Calculated properties

- Sc3HfZrCN4 (space group #160), dilute Cu solute: r2SCAN solution energy of Cu relative to its pure element 3.02 eV, enthalpy of solution of Cu at saturation 3.02 eV, V(cell with one Cu solute) − V(pristine cell) 0.9 Å³, enthalpy of solution at saturation relative to that from the pure element 0.00 eV
- Al2Nb3SeI13 (space group #1): r2SCAN+rVV10 modulus of rigidity (G) 7 GPa, Young's modulus 17 GPa